Computed values

At the DFT-PBE level, In2Ga2AlSb3As2 (Cm) shows an energy of mixing from In2Ga2AlSb5 and In2Ga2AlAs5 in the Cm structure of 15.40 meV/atom.
According to TPSS, In2Ga2AlSb2As3 (Cm) (remark: doubtful: it includes the strain energy of another functional's geometry) has an energy of mixing from In2Ga2AlSb5 and In2Ga2AlAs5 in the Cm structure of 3.585 meV/atom.